{"formula": "Si(111) covered by 1 ML H (one per top Si atom)", "case": "etch step (*Si)GeHF2 + H2O(g) → *SiH + GeHF2(OH)(g) (H2O breaking the last Ge-Si back bond), lateral cell area of 1.15 nm²", "xc": "HSE06-D3(BJ)//r²SCAN+rVV10", "remark": "not checked against measurements", "adsorption energy before reaction (negative if bound) [eV]": -0.22, "E_rxn, isolated reactants to isolated products [eV]": 0.32, "energy of reaction from the isolated reactants to the adsorbed products, without desorption [eV]": 0.06, "desorption energy of the volatile product [eV]": 0.26}
{"formula": "TMS-functionalized amorphous SiO2 with 2.1 O-TMS groups/nm² and 2.1 OH groups/nm²", "case": "etch step (*O)3Si(OH) + HF(g) → (*O)3SiF + H2O(g) (HF replacing OH), scission of the 1.62 Å bond at the Si with starting Si-O bonds of 1.60, 1.61, 1.62 and 1.65 Å, in-plane cell area 1.45 nm²", "xc": "HSE06-D3(BJ)//r²SCAN+rVV10 with a ωB97M-V cluster correction", "remark": "not checked against measurements; one patch of a glass that a learned potential made; one site of one small amorphous model", "reactant adsorption energy (negative if bound) [eV]": -0.46, "E(separated products) − E(separated reactants) [eV]": -0.09, "ΔE_rxn from isolated reactants to adsorbed products (before desorption) [eV]": -0.63, "desorption energy E_des of the volatile product [eV]": 0.54}